Simulation summary

compound & space group & system & method & electron effective mass [mₑ] \\
\hline
Sc2InAl2N5 & I4/mmm & +2% uniaxial strain along [001], other dimensions held & DFT (PBEsol) & 0.27 \\